First-principles data

Within HSE06 on r²SCAN geometries, an O atom (bonded to 1 Ga and 2 Zn; 3.06 Å from the defect) at an O vacancy holding one H (charge -1; as H on metal; the missing O was bonded to 3 Ga; nearest metals Ga at 1.5 Å, Ga at 2.0 Å, Zn at 2.7 Å, Ga at 2.8 Å and Zn at 3.4 Å) in amorphous Ga-Zn mixed oxide with a molar Ga-to-Zn ratio of 2:1 (remark: such values missed their lab check; a learned potential made the glass; metals trap two of the electrons) is found to have a quadrupole coupling C_Q of ¹⁷O of 4.61 MHz. Within r²SCAN with semicore states, an O atom (bonded to 3 In and 1 Zn at 2.02 to 2.20 Å) in amorphous In-Zn mixed oxide with a molar In-to-Zn ratio of 5:1 (sample 5, generated by quenching, no defect introduced) (remark: such values missed their lab check; a learned potential made the glass; the sign means little, as η is near 1) is found to have a quadrupole coupling C_Q of ¹⁷O of -1.37 MHz. An O atom (bonded to 1 In and 2 Ga at 1.91 to 2.15 Å) in amorphous In-Ga mixed oxide with a molar In-to-Ga ratio of 1:2 (sample 5, generated by quenching, no defect introduced) was studied in LAK on r²SCAN geometries (remark: such values missed their lab check; a learned potential made the glass), where its quadrupole coupling C_Q of ¹⁷O equals 3.24 MHz. Within LAK on r²SCAN geometries, an O atom (bonded to 3 Ga; 3.40 Å from the defect) at an O vacancy holding one H (charge -1; as H on metal; the missing O was bonded to 3 Ga and 1 Zn; nearest metals Ga at 1.5 Å, Ga at 1.8 Å, Zn at 2.2 Å, Ga at 2.4 Å and Zn at 3.4 Å) in amorphous mixed oxide of indium, gallium and zinc in the atomic proportions 1:4:1 (remark: such values missed their lab check; a learned potential made the glass; it may ionize in a larger cell; metals trap two of the electrons, and in HSE06 such forms are almost never as stable as charge +1) is found to have a quadrupole coupling C_Q of ¹⁷O of 4.69 MHz. Within r2SCAN, an O atom (bonded to 3 Ga; 3.22 Å from the defect) at an O vacancy (charge +2; the missing O was bonded to 3 Ga; nearest metals Ga at 1.9 Å, Ga at 2.2 Å, Ga at 2.9 Å, Ga at 3.0 Å and Ga at 3.2 Å) in amorphous Ga2O3 (remark: such values missed their lab check; a learned potential made the glass; includes a lasting rearrangement of the glass) is found to have a quadrupole coupling C_Q of ¹⁷O of 6.21 MHz and a field-gradient asymmetry η of 0.34. Within HSE06 on r²SCAN geometries, an O atom (bonded to 2 Ga and 1 Zn; 2.61 Å from the defect) at two interstitial H from a split H2 (charge 0; as one H on metal and a hydroxyl; the metals nearest to either H are Ga at 1.6 Å, Ga at 2.4 Å, Ga at 2.5 Å, Zn at 2.8 Å and Ga at 3.0 Å) in amorphous Ga-Zn mixed oxide with a molar Ga-to-Zn ratio of 5:1 (remark: such values missed their lab check; a learned potential made the glass) is found to have a quadrupole coupling C_Q of ¹⁷O of 3.88 MHz. Within LAK on r²SCAN geometries, an O atom (bonded to 2 In and 2 Zn at 1.90 to 2.23 Å) in amorphous In-Ga-Zn oxide (In:Ga:Zn = 2:3:1) (defect-free, quenched sample 3) (remark: such values missed their lab check; a learned potential made the glass) is found to have a quadrupole coupling C_Q of ¹⁷O of 1.37 MHz. An O atom (bonded to 2 Ga and 1 Zn; 3.10 Å from the defect) at an O vacancy holding one H (charge +1; as H on metal; the missing O was bonded to 1 Ga and 2 Zn; nearest metals Zn at 2.0 Å, Ga at 2.1 Å, Zn at 2.3 Å, Ga at 2.9 Å and Ga at 3.2 Å) in amorphous Ga-Zn mixed oxide with a molar Ga-to-Zn ratio of 1:1 was studied in r2SCAN (remark: such values missed their lab check; a learned potential made the glass), where its quadrupole coupling C_Q of ¹⁷O equals 5.35 MHz and its field-gradient asymmetry η equals 0.47.